Simulation summary

When cubic CoIrMnGe [F-43m] is calculated with TPSS, the density of states within about 0.2 eV of the Fermi level is 0.267 states/eV per atom, the mean Fermi velocity is 5.780 10⁵ m/s, the spin polarisation near the Fermi level is 97.95 % and the largest spin moment on one atom is 3.284 μB.
We ran SG4 on Y4SeTe5 [C2/m] and found that its density of states within about 0.2 eV of the Fermi level is 0.160 states/eV per atom.
When CoNi5 [P4/mmm] (+1% biaxial strain in the (001) plane) is calculated with r2SCAN-L, the density of states within about 0.2 eV of the Fermi level is 1.241 states/eV per atom, the spin polarisation near the Fermi level is -75.67 % and the largest spin moment on one atom is 1.743 μB.
When rhombohedral Nb2CSe2 [R-3m] ((0001)-plane biaxial strain: +2%) is calculated with r2SCAN meta-GGA (remark: doubtful: the average over energy may be far from the value at the Fermi level itself, and can even change the other way), the density of states within about 0.2 eV of the Fermi level is 0.245 states/eV per atom.
In experiments on Pt3Fe (Cu3Au type, Pm-3m), the ordered moment is 3.3 μB (for Fe, 0 K, saturation moment). We ran rSCAN on tetragonal Pt3Fe [P4/mmm] (remark: not the ground state) and found that its density of states within about 0.2 eV of the Fermi level is 0.780 states/eV per atom, its mean Fermi velocity is 4.993 10⁵ m/s, its spin polarisation near the Fermi level is -34.21 % and its largest spin moment on one atom is 3.303 μB.
We ran DFT (PBEsol) on Pt5Al [P4/mmm] and found that its density of states within about 0.2 eV of the Fermi level is 1.129 states/eV per atom, its shear modulus (Hill average) is 71.24 GPa, its Young's modulus (Hill average) is 195.7 GPa, its elastic constant C11 is 395.3 GPa, its elastic constant C12 is 153.8 GPa and its elastic constant C13 is 224.0 GPa.
When alpha-MoB (under uniaxial strain of -1.5% in the [001] direction) is calculated with DFT (PBEsol), the density of states within about 0.2 eV of the Fermi level is 0.325 states/eV per atom, the energy relative to the unstrained cell is 3.718 meV/atom and the uniaxial stress, positive in tension is -7.566 GPa.
We ran r2SCAN+SOC on hexagonal GaZn3Pd2Sc3 [P-6] (remark: doubtful) and found that its density of states within about 0.2 eV of the Fermi level is 0.555 states/eV per atom.
We ran r2SCAN+SOC on orthorhombic W2TiHfSi4 [Pmmm] and found that its density of states within about 0.2 eV of the Fermi level is 0.491 states/eV per atom.
When orthorhombic VNb3 [Cmcm] (under uniaxial strain of -1% in the [001] direction) is calculated with DFT-LDA, the density of states within about 0.2 eV of the Fermi level is 1.510 states/eV per atom.
When tetragonal Cu2NiCo3 [P4mm] ((001)-plane biaxial strain: +0.5%) is calculated with DFT-LDA, the density of states within about 0.2 eV of the Fermi level is 1.014 states/eV per atom, the spin polarisation near the Fermi level is -63.64 % and the largest spin moment on one atom is 1.535 μB.
When cubic BiBaN3 [Pm-3m] (cell parameters taken from BaBiO3) is calculated with TM, the density of states within about 0.2 eV of the Fermi level is 1.141 states/eV per atom.
We ran r2SCAN meta-GGA on hexagonal Ag3Cd [P63/mmc] ((0001)-plane biaxial strain: -0.75%) and found that its density of states within about 0.2 eV of the Fermi level is 0.235 states/eV per atom, its energy relative to the unstrained cell is 0.603 meV/atom and its mean in-plane stress, positive in tension is -0.750 GPa.
When tetragonal AlW4Mo5 [P4/mmm] is calculated with rVV10, the density of states within about 0.2 eV of the Fermi level is 0.712 states/eV per atom.
We ran DFT (PBEsol) on tetragonal Ga2NbV2 [P4/mbm] and found that its density of states within about 0.2 eV of the Fermi level is 0.519 states/eV per atom.
We ran DFT-LDA on monoclinic VP4 [C2/c] and found that its density of states within about 0.2 eV of the Fermi level is 0.480 states/eV per atom.
When tetragonal Pt2TeSe [P4/mmm] is calculated with MVS, the density of states within about 0.2 eV of the Fermi level is 0.460 states/eV per atom and the mean Fermi velocity is 11.28 10⁵ m/s.
We ran DFT (PBEsol) on tetragonal AlCo2Nb [P4/mmm] and found that its density of states within about 0.2 eV of the Fermi level is 0.735 states/eV per atom, its mean Fermi velocity is 3.799 10⁵ m/s, its shear modulus (Hill average) is 100.3 GPa, its Young's modulus (Hill average) is 259.8 GPa, its elastic constant C11 is 335.0 GPa and its elastic constant C12 is 135.8 GPa.
When tetragonal Al2CuNi [P4/mmm] ((001)-plane biaxial strain: +2%) is calculated with DFT (PBEsol), the density of states within about 0.2 eV of the Fermi level is 0.244 states/eV per atom, the mean Fermi velocity is 9.042 10⁵ m/s and the energy relative to the unstrained cell is 4.522 meV/atom.
When rhombohedral Bi6AgCo [R-3] is calculated with DFT-LDA, the density of states within about 0.2 eV of the Fermi level is 0.675 states/eV per atom, the elastic constant C11 is 75.22 GPa, the elastic constant C12 is 76.87 GPa, the elastic constant C13 is 51.38 GPa, the elastic constant C33 is 70.45 GPa and the elastic constant C44 is 23.49 GPa.
When TiWRu3Al3 [Pmm2] is calculated with SCAN, the density of states within about 0.2 eV of the Fermi level is 0.682 states/eV per atom.
We ran DFT (PBEsol) on tetragonal Cu2Ag2Ni3 [I4mm] and found that its density of states within about 0.2 eV of the Fermi level is 0.938 states/eV per atom, its spin polarisation near the Fermi level is -40.57 % and its largest spin moment on one atom is 0.421 μB.
When tetragonal Al4In2CdLa [P4/mmm] is calculated with mBEEF, the density of states within about 0.2 eV of the Fermi level is 0.325 states/eV per atom.
We ran TPSS on trigonal CrMo2W2N5 [P3m1] (+1.5% [0001] uniaxial strain, lateral dimensions fixed) and found that its density of states within about 0.2 eV of the Fermi level is 0.694 states/eV per atom.
We ran DFT (PBEsol) on orthorhombic InV5C2 [Immm] (cell parameters taken from V5AlC2) and found that its density of states within about 0.2 eV of the Fermi level is 0.561 states/eV per atom.
When β1-AlCu3 [Fm-3m] ((110)-plane biaxial strain: -1.5%) is calculated with DFT (PBEsol), the density of states within about 0.2 eV of the Fermi level is 0.261 states/eV per atom, the mean Fermi velocity is 11.83 10⁵ m/s, the energy relative to the unstrained cell is 5.721 meV/atom and the mean in-plane stress, positive in tension is -4.929 GPa.
When tetragonal Mn2Lu2O3Se2 [I4/mmm] (cell parameters taken from Lu2Fe2O3Se2) is calculated with TM, the density of states within about 0.2 eV of the Fermi level is 0.229 states/eV per atom, the spin polarisation near the Fermi level is -24.53 % and the largest spin moment on one atom is 3.267 μB.
When monoclinic PtTaS4 [P2/m] (external pressure of 0.5 GPa) is calculated with rVV10, the density of states within about 0.2 eV of the Fermi level is 0.576 states/eV per atom.
When orthorhombic CoFe7 [Pmmm] is calculated with HSE06 hybrid DFT, the density of states within about 0.2 eV of the Fermi level is 0.382 states/eV per atom, the spin polarisation near the Fermi level is -52.78 % and the largest spin moment on one atom is 3.052 μB.
When hexagonal Mn2C [P63/mmc] is calculated with r2SCAN meta-GGA, the density of states within about 0.2 eV of the Fermi level is 0.480 states/eV per atom, the shear modulus (Hill average) is 232.9 GPa, the Young's modulus (Hill average) is 568.7 GPa, the elastic constant C11 is 622.0 GPa, the elastic constant C12 is 179.5 GPa and the elastic constant C13 is 168.6 GPa.
We ran r2SCAN meta-GGA on tetragonal AuNb8 [I4/mmm] and found that its density of states within about 0.2 eV of the Fermi level is 0.857 states/eV per atom, its shear modulus (Hill average) is 47.58 GPa, its Young's modulus (Hill average) is 131.3 GPa, its elastic constant C11 is 246.2 GPa, its elastic constant C12 is 164.4 GPa and its elastic constant C13 is 138.9 GPa.
We ran r2SCAN meta-GGA on cubic PdRuMn6 [Pm-3] (cell parameters taken from V6RuPd) (remark: doubtful) and found that its density of states within about 0.2 eV of the Fermi level is 0.867 states/eV per atom, its spin polarisation near the Fermi level is -7.45 % and its largest spin moment on one atom is 3.527 μB.